First-principles data

Calculations on orthorhombic Te6O11Br2 (Cmcm, orthorhombic) with r2SCAN+rVV10 yield an effective mass of electrons of 1.20 mₑ. With r2SCAN meta-GGA, we obtain for SrPdZnSn2 (P4/nmm) an absorption cross section per unit volume of a small sphere in water from 400 to 700 nm of 21 μm²/μm³ and an absorption cross section per unit volume of a small sphere in water from 700 to 1350 nm of 6.4 μm²/μm³. Calculations on monoclinic Mg5VO6 (C2/m, monoclinic) with r2SCAN+U yield an energy above the convex hull of 10 meV atom⁻¹ and a density of 3.93 g/cm^3. Calculations on La3YIr2 (C2/m) with r2SCAN meta-GGA yield a net spin moment with SOC of 0.26 μB per formula unit. Calculations on monoclinic Sr4PdAu2 (Cm, monoclinic) with r2SCAN meta-GGA yield a calculated band gap E_g of 0.00 eV. Calculations on Fe3CoGa (Cm) with r2SCAN meta-GGA yield a second-order elastic constant C11 of 336 GPa, a second-order elastic constant C12 of 95.1 GPa, a second-order elastic constant C13 of 76.1 GPa, a second-order elastic constant C22 of 303 GPa, a second-order elastic constant C23 of 95.8 GPa and a second-order elastic constant C33 of 309 GPa. Calculations on rhombohedral CrZr6I12 (R-3, rhombohedral) with r2SCAN+rVV10 shifted to the HSE06 gap yield an ordinary refractive index at 589 nm of 3.12 and a refractive index at 589 nm for light polarized along c of 3.05. With r2SCAN+U, we obtain for Ca6MnO8 (Fm-3m) a largest local spin moment inside an integration sphere of 2.76 μB. Calculations on tetragonal LiCuBr2 (I-42d, tetragonal) with r2SCAN meta-GGA yield an effective mass of electrons of 0.34 mₑ. Calculations on the 119Sn Mössbauer spectrum of Na6Sn2S7 (C2/c) with r2SCAN meta-GGA yield a Sn IS vs. CaSnO3 or SnO2 of 1.26 mm/s, a ΔE_Q(Sn) of -0.78 mm/s, a zz component of the Sn electric-field-gradient tensor in its principal axis system of 9.28 ×10²¹ V/m² and an EFG asymmetry parameter η at the Sn site of 0.25. With r2SCAN meta-GGA, we obtain for Y4InN2S (P-6m2) a heat of formation of -1.64 eV per atom. Calculations on trigonal silver hexafluorotantalate (P-31c, trigonal) with r2SCAN meta-GGA yield a rigidity modulus of 4.8 GPa, a Young modulus of 12.5 GPa, a ν of 0.29, a density of 5.12 g/cm^3, an incompressibility K of 9.0 GPa and a universal elastic anisotropy (A_U) of 5.2. With r2SCAN+rVV10, we obtain for hexagonal Ho6FeSb2 (P-62m, hexagonal) (remark: 4f levels left out) a density of states at the Fermi level with spin-orbit coupling of 0.70 per eV per atom. Calculations on Na2S3 (C2/c) with r2SCAN meta-GGA yield a heat of formation of -0.82 eV per atom. Experiment gives Na2S3 (phase not stated) a formation enthalpy of -103.4 kcal/mol (298 K). Calculations on orthorhombic GdMnGe2O7 (Cmme, orthorhombic) with r2SCAN+U yield an effective mass of electrons of 11.00 mₑ. With r2SCAN meta-GGA, we obtain for monoclinic Na3Np2HfS6 (C2/m, monoclinic) a density of states at the Fermi level with spin-orbit coupling of 0.42 per eV per atom.